We ran r²SCAN+rVV10 on the etch step (*N)2(*NH)SiCl + HF(g) + NH3(g) → (*N)2(*NH)SiF + HCl(g) + NH3(g) (HF replacing Cl, with NH3 as the proton's relay) on β-Si3N4(0001) with 6.0 Cl and 6.0 NH per nm² (1.50 nm² cell) (remark: the saddle covers only a later part of the step; so low a frequency is only rough) and found that its lower bound on the wavenumber of the unstable (imaginary) mode at the TS is 92 cm-1.